Computed values

transition-state theory on optB88-vdW//r2SCAN+rVV10 predicts that the reaction O-H* + MoCl5 → O-MoCl4* + HCl at a full inhibitor layer of tris(dimethylamino)(methyl)silane (bound by SiMe(NMe2)3 + H* → SiC5H15N2* + C2H7N; 1.4 per nm²) on amorphous SiO2 with 4.1 OH per nm² (1.45 nm² cell, gas at 10 Pa) (remark: not checked against measurements; from a constrained structure, not a true saddle; one patch of a glass that a learned potential made; the adsorbed precursor is ionized, so this holds only at about one per cell; the slab has a lower form; with estimated vibrations) has a Arrhenius activation energy of the reaction from the adsorbed state (400 °C) of 0.59 eV and a log10 of the rate constant of the reaction from the adsorbed state in s⁻¹ (400 °C) of 7.8.